{"compound": "CoPd4Pt5", "space_group": "P4/mmm, No. 123", "method": "r2SCAN meta-GGA", "Fermi-level DOS projected onto Co 3d orbitals (per eV per Co atom)": 1.22, "Fermi-level DOS projected onto Pd 4d orbitals (per eV per Pd atom)": 1.29, "Fermi-level DOS projected onto Pt 5d orbitals (per eV per Pt atom)": 1.20}
{"compound": "HfTi2Ir", "space_group": "Immm", "method": "r2SCAN meta-GGA", "Fermi-level DOS projected onto Hf 5d orbitals (per eV per Hf atom)": 0.43, "Fermi-level DOS projected onto Ti 3d orbitals (per eV per Ti atom)": 0.78, "Fermi-level DOS projected onto Ir 5d orbitals (per eV per Ir atom)": 0.36}
{"compound": "ZnSc5Se4", "space_group": "I4/m, No. 87", "method": "r2SCAN meta-GGA", "Fermi-level DOS projected onto Zn 3d orbitals (per eV per Zn atom)": 0.012, "Fermi-level DOS projected onto Sc 3d orbitals (per eV per Sc atom)": 0.51, "Fermi-level DOS projected onto Se 4p orbitals (per eV per Se atom)": 0.055}
{"compound": "La2Au4GeBi", "space_group": "P-3m1, No. 164", "method": "r2SCAN meta-GGA", "Fermi-level DOS projected onto La 5d orbitals (per eV per La atom)": 0.58, "Fermi-level DOS projected onto La 4f orbitals (per eV per La atom)": 0.071, "Fermi-level DOS projected onto Au 5d orbitals (per eV per Au atom)": 0.087, "Fermi-level DOS projected onto Ge 4s orbitals (per eV per Ge atom)": 0.029, "Fermi-level DOS projected onto Ge 4p orbitals (per eV per Ge atom)": 0.66, "Fermi-level DOS projected onto Bi 6s orbitals (per eV per Bi atom)": 0.023}